First-principles data

Compound	Symmetry	System	Theory	Remark	Theoretical widest DOS gap near the Fermi level EF [eV]	Theoretical highest occupied to lowest unoccupied eigenvalue gap [eV]
rhombohedral In2YCsCl6	R3	neutral vacancy on the indium sublattice (VIn) (site 1 of 2), 30-atom simulation cell	PBEsol	doubtful: the moment doesn't fit the electron count, so bands are partly filled on this k-mesh	2.674	0.000
In6P5As	Pm	-	PBEsol	-	0.364	0.364